First-principles data

1. Sc2InGaO6 (P-3m1), +1.6% biaxial strain in the (0001) plane: DFT-PBEsol volume 12.4 Å³/atom
2. CoAg<sub>2</sub> (P-3m1, no. 164): EAM (force field) (remark: not the ground state) lowest optical phonon at the zone centre (negative if imaginary) 69.47 cm⁻¹
3. Fe<sub>3</sub>O<sub>4</sub> (Fd-3m, no. 227): DFT (LDA) (remark: not the ground state) density of states within about 0.4 eV of the Fermi level 0.929 states/eV per atom, spin polarisation near the Fermi level -84.50 %, largest spin moment on one atom 3.125 μB; vs lab value: ordered moment 3.7 μB (powder, for Fe, 298 K, B (octahedral) site, room temperature uncertain)
4. LiCaGaAs2 (P3m1), -2.4% biaxial strain in the (0001) plane: DFT-r2SCAN volume 20.6 Å³/atom
5. tetragonal BaTiO3 (P4mm): GW (G0W0 from PBE) calculated band gap 3.33 eV; vs lab value: band gap 3.26 eV (tetragonal, 298 K)
6. Sn<sub>3</sub>SSe<sub>5</sub>, ultrathin sheet: DFT-HSE06 (remark: doubtful) ionization energy 6.72 eV
7. SrCaHf<sub>2</sub>O<sub>6</sub> (P4/mmm, no. 123): DFT (LDA) (remark: doubtful) hole mass (harmonic mean over directions) 1.199 m_e
8. AgScO<sub>2</sub> (P3m1, no. 156): DFT-PBEsol energy of formation -1.95 eV/atom